First-principles data

Compound & Space group & Theory & Surface energy γ (RPA) [J m-2] \\
\hline
Ni2Al & P-3m1 & RPA on RPBE's orbitals, for r²SCAN's lowest face & 2.15 \\
SrIr intermetallic & No. 63 & RPA on RPBE's orbitals, for r²SCAN+rVV10's lowest face & 0.64 \\
TaZn$_3$ intermetallic & No. 221 & RPA on RPBE's orbitals, for r²SCAN's lowest face & 2.25 \\
zinc-blende GaSb & - & RPA on RPBE's orbitals, for r²SCAN+rVV10's lowest face & 0.70 \\